Simulation summary

With r²SCAN, we obtain for post-perovskite MgGeO3 (+1% biaxial strain in the (100) plane) a length of lattice vector a of 2.804 Å, a b of 9.435 Å, a cell length c of 7.000 Å, a theoretical density of 5.199 g/cm³, a nearest-neighbor distance averaged over all atoms of 1.936 Å and a smallest first-neighbour distance of oxygen of 1.909 Å. Experiment gives unstrained MgGeO3 (ilmenite, R-3) a density of 4.97 g/cm³.
With r²SCAN, we obtain for SrTiIrIn (F-43m) a heat of formation of -0.09 eV per atom.
With r²SCAN, we obtain for Li2CdGeSe2S2 (P1) a theoretical band-gap energy of 2.62 eV.
Calculations on MnP-type NiSi (Pnma) (+4.5% biaxial strain in the (001) plane, other dimensions held) with BEEF-vdW yield a density of states within about 0.2 eV of the Fermi energy of 0.300 states/eV per atom, a strain energy Es of 52.00 meV per atom and a ⟨σ∥⟩ (tension positive) of 13.65 GPa.
Calculations on Sn2Ge3Se2S3 (Cm) with MS1 (remark: doubtful: it includes the strain energy of another functional's geometry) yield a heat of formation of -0.18 eV per atom.
With PBEsol, we obtain for LaCuAs2 (R-3m) (on the lattice of LaIrAs2) a density of states within about 0.2 eV of the Fermi energy of 0.900 states/eV per atom, a mean Fermi speed of 4.547 10⁵ m/s, an orientationally averaged unscreened plasma frequency of 5.504 eV, an in-plane Drude plasma frequency of 5.830 eV, a c-axis Drude plasma frequency of 4.786 eV and a mean ρ0 × λ over crystal directions of 8.725 10⁻¹⁶ Ω m².
Calculations on Na3MnH6 (R-3) (-3.6% biaxial strain in the (11-20) plane) with CHGNet 0.3.0 (machine-learned potential) yield an atomic volume of 10.1 Å^3/atom.
With r²SCAN, we obtain for Ba3Sr4O7 (Immm) (-2.4% uniaxial strain along [001]) a strain energy Es of 4.080 meV per atom and a uniaxial normal stress (compression negative) of -2.886 GPa.
With Stillinger-Weber (force field), we obtain for CdZn3S3Te (Cm) (+3% uniaxial strain along [100], other dimensions held) (remark: without LO-TO splitting) a highest Γ-point phonon frequency of 424 1/cm.
With HSE06, we obtain for KCuCl2 (R-3m) (+1% biaxial strain in the (0001) plane) a theoretical min. direct gap of 5.073 eV.
With SevenNet-l3i5 (machine-learned potential), we obtain for KInP2S6 (Imm2) an atomic volume of 28.5 Å^3/atom.
Calculations on AlGaPBi (Cc) with PET-MAD-S 1.6 (machine-learned potential) yield an atomic volume of 25.5 Å^3/atom.
With PBEsol, we obtain for Ga6P3NSb2 (Cm) an atomic volume of 20.8 Å^3/atom.
Calculations on GdAsO4 (I41/amd) (+3.38% shear strain between [110] and [001]) with PBEsol+U+SOC yield a magnetization M of 1.16 μB/atom.
Calculations on Fr2Tl2I3Br (Pm) (+2% uniaxial strain along [001], other dimensions held) with mTASK yield a theoretical band-gap energy of 5.51 eV.
With PET-MAD-S 1.6+D3(BJ) (machine-learned potential), we obtain for H6O2ICl (R3m) (-1% biaxial strain in the (0001) plane) an atomic volume of 13.5 Å^3/atom.
With PBEsol, we obtain for SnSi6C (Pm) a Voigt–Reuss–Hill shear modulus of 51.57 GPa, a Young's modulus E in the Hill approximation of 131.0 GPa, a VRH Poisson's ratio of 0.270, a polycrystalline longitudinal sound velocity of 6.949 km s⁻¹, a transverse acoustic velocity vT in polycrystalline form of 3.900 km s⁻¹ and a Debye temperature derived from elastic moduli of 490.2 K.
With HSE06, we obtain for Ge2Si3C3 (P3m1) (+3% shear strain between [11-20] and [1-100]) (remark: without LO-TO splitting) a highest Γ-point phonon frequency of 832 1/cm.
With optPBE-vdW, we obtain for TiHf2NbC4 (Pmm2) a density of states within about 0.2 eV of the Fermi energy of 0.246 states/eV per atom.
With rVV10, we obtain for Al3As3Si3Se2S (P31m) (remark: doubtful) an electron effective mass of 0.45 m₀.
With HISS, we obtain for Ru2NiAl3 (Cmmm) a density of states within about 0.2 eV of the Fermi energy of 0.167 states/eV per atom.
With HSE12s+SOC, we obtain for CaNi3ZnAl (P2/m) a density of states within about 0.2 eV of the Fermi energy of 0.382 states/eV per atom.
With PBEsol, we obtain for Ta2Fe2Ir3Rh (Fmmm) a density of states within about 0.2 eV of the Fermi energy of 0.750 states/eV per atom, a spin polarization around the Fermi energy of -30.59 %, a Voigt–Reuss–Hill shear modulus of 169.5 GPa, a Young's modulus E in the Hill approximation of 424.6 GPa, a highest spin magnetic moment among all atomic sites of 1.354 μ_B and a VRH Poisson's ratio of 0.253.
With HSE06, we obtain for FePbF6 (R-3) an atomic volume of 17.1 Å^3/atom.
Calculations on Nb3Au2 (I4/mmm) (+1.2% biaxial strain in the (001) plane) with LDA yield a density of states within about 0.2 eV of the Fermi energy of 0.662 states/eV per atom, a strain energy Es of 4.508 meV per atom and a ⟨σ∥⟩ (tension positive) of 3.649 GPa.
With HSE06, we obtain for LiCuAl2Se4 (I-4) a heat of formation of -1.02 eV per atom.
With r²SCAN, we obtain for W2NiSi (P4/mmm) a theoretical density of 13.77 g/cm³, a nearest-neighbor distance averaged over all atoms of 2.620 Å, a length of lattice vector a of 3.705 Å, a cell length c of 3.993 Å and an average distance from the W site to its 12 nearest neighbors of 2.689 Å.
With r²SCAN+rVV10, we obtain for GeBi2Te4 (R-3m) (-3.6% uniaxial strain along [1-100], other dimensions held) a theoretical band-gap energy of 0.54 eV. As measured, unstrained GeBi2Te4 (R-3m) has a band gap of 0.2 eV (0 K).
Calculations on BaPt2Li4 (I4/mmm) (on the lattice of BaPt2Au4) with mBEEF yield a density of states within about 0.2 eV of the Fermi energy of 0.559 states/eV per atom.
Calculations on NiRu (Pm-3m) (on the lattice of NiMn) with r²SCAN+rVV10 yield a magnetization M of 0.00 μB/atom.
Calculations on LaPdCuZn (R3m) with PET-OMat-S (machine-learned potential) (remark: without LO-TO splitting) yield a highest Γ-point phonon frequency of 192 1/cm.
With DD-r²SCANH, we obtain for Ga3P2As (I-4m2) (-2% biaxial strain in the (001) plane) a theoretical min. direct gap of 2.323 eV.